An O vacancy holding one H (charge 0; as H on metal; the missing O was bonded to 2 In and 1 Zn; nearest metals Zn at 1.9 Å, In at 2.2 Å, In at 2.2 Å, In at 3.2 Å and Zn at 3.2 Å) in amorphous InGaZnO4 of low density (5.53 g/cm³) was studied in HSE06 on r2SCAN geometries (remark: not checked against measurements; a learned potential made the glass; it may ionize in a larger cell; this form is never the stable one in HSE06), where its RMS field spread σB of the whole In, Ga and H EPR hyperfine pattern about its center of gravity equals 916.3 mT, its standard deviation σ of the entire In, Ga and H hyperfine pattern in ESR after removing the nucleus with the largest contribution equals 19.6 mT and its unpaired-spin participation ratio relative to the cell size (about 170 atoms) equals 0.019.